formula; space group; theory; calculated band gap [eV]
Fe-Pd compound Fe5Pd; P-3m1; HSE06; 0.00
Ge1 I6 Mn2; P-31m; r2SCAN+rVV10; 2.29